Calculated properties

r²SCAN+rVV10 gives the reaction CH3* + H* → CH4(g) (recombinative desorption) at the two atoms of the upper terrace's last dimer (Si-CH3 and Ge-H) on otherwise bare Si(001)-2×1 surface with rebonded SB-type steps (4.73 nm² slab cell) (remark: the steps were kept buckled, though a level form with spins is lower in some methods) a d(C–H) at the TS (bond formed) of 1.41 Å, a R(Si-C) in the transition-state geometry, bond broken of 2.12 Å, a R(Ge-H) in the transition-state geometry, bond broken of 2.01 Å and a lower bound on the magnitude of the imaginary frequency at the transition state of 1197 cm^-1.
r²SCAN+rVV10 predicts that the reaction SiH2(NEt2)2 → C8H21N2Si* + H* (by C-H scission; SiH2(NEt2)2 = bis(diethylamino)silane) on bare (111) face of copper (lateral cell area: 1.48 nm²) has a C–H separation at the saddle point for the bond that breaks of 1.75 Å and a lower bound on ν_imag of the transition state of 723 cm^-1.
r²SCAN+rVV10 gives the reaction Mo(NMe2)4 → C8H23MoN4* + H* (by C-H scission; Mo(NMe2)4 = tetrakis(dimethylamido)molybdenum) on bare (0001) face of ruthenium (lateral cell area: 1.01 nm²) (remark: crowded by its periodic images) a C–H separation at the saddle point for the bond that breaks of 1.51 Å, a lower bound on ν_imag of the transition state of 953 cm^-1 and a zero-point correction to the TS energy referenced to the separated reactants of -0.10 eV.
r²SCAN+rVV10 gives the reaction SiMe2(NMe2)2 → C6H17N2Si* + H* (by C-H scission; SiMe2(NMe2)2 = bis(dimethylamino)dimethylsilane) on bare (0001) face of cobalt (lateral cell area: 0.84 nm²) (remark: crowded by its periodic images) a C–H separation at the saddle point for the bond that breaks of 1.53 Å, a lower bound on ν_imag of the transition state of 851 cm^-1 and a zero-point correction to the TS energy referenced to the separated reactants of -0.10 eV.
r²SCAN+rVV10 gives the reaction aniline → C6H6N* + H* (by C-H scission) on bare (110) face of tungsten (lateral cell area: 1.13 nm²) a C–H separation at the saddle point for the bond that breaks of 1.66 Å and a lower bound on ν_imag of the transition state of 1150 cm^-1.
r²SCAN+rVV10 predicts that the reaction HCOOH → CHO2* + H* (by C-H scission, on the surface's metal atoms) on bare TiN(100) surface (lateral cell area: 1.16 nm²) has a C–H separation at the saddle point for the bond that breaks of 1.80 Å and a lower bound on ν_imag of the transition state of 189 cm^-1.
r²SCAN+rVV10 gives the reaction CH3(g) + H* → CH4(g) (abstraction by a radical) at a surface Si atom on H-covered 3C-SiC(001)-2×1 (1.52 nm² slab cell) a d(C–H) at the TS (bond formed) of 1.70 Å, a R(Si-H) in the transition-state geometry, bond broken of 1.58 Å and a lower bound on the magnitude of the imaginary frequency at the transition state of 586 cm^-1.
r²SCAN+rVV10 gives the reaction Ru(dmbd)(CO)3 → C9H9O3Ru* + H* (by C-H scission, on the surface's metal atoms; Ru(dmbd)(CO)3 = tricarbonyl(2,3-dimethylbutadiene)ruthenium) on Mo(110) with a (2×1) overlayer of 0.5 ML O in threefold hollow sites (lateral cell area: 1.12 nm²) a C–H separation at the saddle point for the bond that breaks of 1.61 Å and a lower bound on ν_imag of the transition state of 969 cm^-1.
r²SCAN+rVV10 predicts that the reaction CH3* + H* → CH4(g) (recombinative desorption) at two bonded surface atoms (Ga-CH3 and N-H) on otherwise clean GaN(11-20) (1.14 nm² cell) has a d(C–H) at the TS (bond formed) of 1.44 Å, a R(Ga-C) in the transition-state geometry, bond broken of 2.15 Å, a R(N-H) in the transition-state geometry, bond broken of 1.37 Å and a lower bound on the magnitude of the imaginary frequency at the transition state of 1586 cm^-1.
r²SCAN+rVV10 predicts that the reaction Si(nPr)(OMe)3 → C6H15O3Si* + H* (by C-H scission; Si(nPr)(OMe)3 = trimethoxy(propyl)silane) on bare (111) face of platinum (lateral cell area: 1.07 nm²) (remark: its electronic state is in doubt) has a C–H separation at the saddle point for the bond that breaks of 1.43 Å, a lower bound on ν_imag of the transition state of 857 cm^-1 and a zero-point correction to the TS energy referenced to the separated reactants of -0.15 eV.
r²SCAN+rVV10 predicts that the reaction BuPO3H2 → C4H10O3P* + H* (by C-H scission; BuPO3H2 = butylphosphonic acid) on clean C54-TiSi2(001) surface (lateral cell area: 1.57 nm²) (remark: other bonds change too; the slab has a lower form) has a C–H separation at the saddle point for the bond that breaks of 1.59 Å and a lower bound on ν_imag of the transition state of 915 cm^-1.